Within harmonic transition-state theory on RPBE//rev-vdW-DF2, the reaction Ir(MeCp)(cod)* → Ir(cyclo[C(CH2)CHCHCHCH])(cod)* + H* on Ir(211) precovered with 7.7 NH per nm² (1.82 nm² cell, cod: 1,5-cyclooctadiene) (remark: may be too fast, as any rise to the separated fragments isn't counted) is found to have a log10(reaction probability per collision from the gas) at 300 °C, site blocking by the layer ignored of -21.2.